Task: estimate the PBE result for Sc2BiAlO6 [R3] (remark: doubtful: it includes the strain energy of another functional's geometry).
Answer: formation energy -2.82 eV/atom